DFT results

r²SCAN gives a Ga atom (bonded to 4 O; 3.96 Å from the defect) at interstitial H (charge +1; as a hydroxyl; nearest metals In at 2.4 Å, Zn at 2.5 Å, Zn at 2.6 Å, In at 2.6 Å and Ga at 2.7 Å) in glassy InGaZnO4 (remark: such values missed their lab check; a learned potential made the glass) a ⁷¹Ga quadrupole coupling C_Q (eQV_zz/h) of -19.4 MHz and an EFG asymmetry parameter η of 0.44.